Crystal	System	Method	Remark	Minimum interatomic distance between O of the adsorbed molecule and Ti of the substrate surface [angstrom]	Height of the precursor's Ru relative to the undisturbed layer's topmost non-H atom [angstrom]	net Bader charge of the adsorbed molecule [e]
non-crystalline TiO$_{2}$ with 4.1 surface OH groups per square nanometer	tricarbonyl(trimethylenemethane)ruthenium adsorbed on a full inhibitor layer of bis(dimethylamino)dimethylsilane (bound by SiMe2(NMe2)2 + H* → SiC4H12N* + C2H7N; 2.0 per nm²), less one molecule per cell,, slab cell with a surface area of 1.46 nm²	r2SCAN+rVV10	one patch of a glass that a learned potential made	3.32	-0.3	-0.01